DFT results

Formula & System & Method & Remark & Adsorption energy before reaction (negative if bound) [eV] & Reaction energy (from the separated reactants to the separated products) [eV] & Reaction energy (from the separated reactants to the separated products, at the best site found) [eV] & Reaction energy (from the separated reactants to the adsorbed products, before desorption) [eV] & Desorption energy of the gaseous product [eV] \\
\hline
OH-terminated α-cristobalite SiO₂(101), 4.9 single SiOH/nm² & reaction O-VO(OiPr)2* + H → O-VO(OiPr)(OCMe2)* + H2 (hydrogen abstraction by a radical; following O-H* + VO(OiPr)3 → O-VO(OiPr)2* + iPrOH; the grafted V is bonded to one O of the surface), 1.63 nm² slab cell & HSE06-D3(BJ)//r2SCAN+rVV10 & not checked against measurements & 0.06 & -1.47 & -1.58 & -1.53 & 0.07 \\